First-principles data

Ga2CS (space group R3m, No. 160) | PBE | Debye temperature from elastic constants: 424.8 K